Computed values

CHGNet 0.3.0+D3(BJ) (machine-learned potential) run on cubic Cd4TeS3 in P-43m finished: θ_D from elastic constants = 136.8 K
SevenNet-0 (machine-learned potential) run on CsKAgGaF6 in F-43m finished: θ_D from elastic constants = 180.4 K